## gaseous toluene⁺, doublet, cation of: toluene
ωB97X-D3(BJ) results
lowest integrated Hirshfeld spin density on a single CH group: 0.02
max. Hirshfeld spin population per CH group: 0.35